LAK with a full core hole on r²SCAN geometries gives an O atom (of a hydroxyl; neighbours In at 2.10 Å (which has 5 O), In at 2.27 Å (6 O); H at 0.981 Å; 0.98 Å from the defect) at interstitial H (charge +1; as a hydroxyl; nearest metals In at 2.6 Å, In at 2.6 Å, In at 2.6 Å, In at 2.7 Å and In at 2.8 Å) in In2O3 (amorphous) (1 eV broadening, energies calibrated against the measured ZnO peak) (remark: not checked against measurements; a learned potential made the glass) an O K-edge σ_abs at peak 1 of 3 of 1.05 Mb, a σ_peak (O K-edge, 2nd of 3 peaks) of 0.69 Mb and a σ_peak (O K-edge XAS, peak 3 of 3) of 0.37 Mb.
r²SCAN with a full core hole predicts that an O atom (of a hydroxyl; neighbours Zn at 2.02 Å (which has 4 O), Zn at 2.06 Å (5 O), Zn at 2.06 Å (4 O); H at 0.975 Å; 0.97 Å from the defect) at interstitial H (charge +1; as a hydroxyl; nearest metals Zn at 2.4 Å, Zn at 2.4 Å, Zn at 2.5 Å, Zn at 2.6 Å and Zn at 2.8 Å) in amorphous GaZnO_x (Ga/Zn = 1/5) (1 eV broadening, energies calibrated against the measured ZnO peak) (remark: not checked against measurements; a learned potential made the glass; includes a lasting rearrangement of the glass) has an O K-edge σ_abs at peak 1 of 4 of 1.27 Mb, a σ_peak (O K-edge, 2nd of 4 peaks) of 1.34 Mb, a σ_peak (O K-edge XAS, peak 3 of 4) of 0.43 Mb and an absolute height of the 4th of 4 oxygen K-edge XAS peaks of 0.41 Mb.
r²SCAN with half a core hole predicts that an O atom (neighbours Zn at 1.94 Å (which has 4 O), In at 2.02 Å (6 O), In at 2.08 Å (6 O)) in amorphous In-Zn oxide (In:Zn = 5:1) (defect-free, quenched sample 3, 1 eV broadening, energy scale calibrated to ZnO's measured peak) (remark: not checked against measurements; a learned potential made the glass) has an O K-edge σ_abs at peak 1 of 3 of 0.87 Mb, a σ_peak (O K-edge, 2nd of 3 peaks) of 0.87 Mb and a σ_peak (O K-edge XAS, peak 3 of 3) of 0.45 Mb.
r²SCAN with a full core hole predicts that an O atom (of a hydroxyl; neighbours In at 2.15 Å (which has 6 O), In at 2.17 Å (5 O), In at 2.40 Å (6 O); H at 0.994 Å; 0.99 Å from the defect) at interstitial H (charge +1; as a hydroxyl; nearest metals In at 2.6 Å, Ga at 2.6 Å, In at 2.7 Å, In at 3.1 Å and In at 3.2 Å) in amorphous 2:1:3 indium-gallium-zinc oxide (1 eV broadening, energies calibrated against the measured ZnO peak) (remark: not checked against measurements; a learned potential made the glass; includes a lasting rearrangement of the glass) has an O K-edge σ_abs at peak 1 of 2 of 0.70 Mb and a σ_peak (O K-edge, 2nd of 2 peaks) of 1.32 Mb.